A surface Ru atom (bonded to 2 H and 9 Ru; level with the adsorbate-free surface's top heavy atom; one of 3 alike) beside reacted CH3 (turned into CH4 (with H from the slab, with no bond to the surface)) on H-covered Ru(0001) (θ = 1 ML, fcc sites) (adsorbed at an areal density of 0.99/nm²) was studied in r2SCAN ΔSCF on r2SCAN+rVV10 geometries (remark: other products may be lower), where its Ru 3d5/2 core-level binding energy (CLBE, Fermi-level reference, aligned to one measured peak) equals 279.74 eV, its E_B(Ru 3d5/2) − E_B(substrate Ru 3d5/2) equals -0.25 eV, its Ru 3d5/2 CLS in the initial-state approximation, relative to the substrate peak equals -0.18 eV and its final-state (screening) contribution to the Ru 3d5/2 binding energy shift from the substrate line equals -0.07 eV. Within RPBE ΔSCF on r2SCAN+rVV10 geometries, a surface Ru atom (bonded to 6 Al and 4 Ru, and to C and Al of the adsorbate; 0.2 Å above the adsorbate-free surface's top heavy atom) beside intact adsorbed AlEt3 on clean RuAl(110) (adsorbed at an areal density of 1.00/nm²) (remark: its lab check passed, but had no case like this; its calibration, in a metal, may not carry over) is found to have a Ru 3d5/2 core-level binding energy (CLBE, Fermi-level reference, aligned to one measured peak) of 278.95 eV.